DFT results

r2SCAN+rVV10 predicts that triclinic Pb5GeO8 [P-1] has an onset of strong absorption (10 per μm) of 2.867 eV, a reflectance at 589 nm of 20.87 %, a refractive index at 589 nm of 2.682, an extinction coefficient at 589 nm of 0.000, a refractive index at 193 nm of 1.782 and an extinction coefficient at 193 nm of 1.466.